Calculated properties

a-SiOC with 9% C and no H, with a single Ir interstitial, 0 charge state, average over supercells by r²SCAN (remark: the glass is a bond-switching model) -> Bader charge on the iridium (Ir) atom before migration -0.60 e, N↑ − N↓ in the initial state of migration 1 μB, nearest-neighbour distance of Ir in the initial state of migration 1.96 Å, distortion energy of the amorphous matrix in the initial state of migration 4.58 eV